{"compound": "methyl-functionalized amorphous SiO2 (model of SiOCH) with 2.8 Si-CH3/nm² and 1.4 OH/nm²", "system": "reaction CH3O3S* + H* → MeSO3H at a full inhibitor layer of methanesulfonic acid (bound by MeSO3H + OH* → CH3SO3* + H2O; 0.7 per nm²), 1.45 nm² cell", "method": "r2SCAN+rVV10", "remark": "one patch of a glass that a learned potential made; the saddle may be that of another motion; the slab may have a lower form", "Bader charge of the reacting Si atom at the transition state [e]": 3.34, "Bader charge of the reacting H atom at the transition state [e]": 0.61}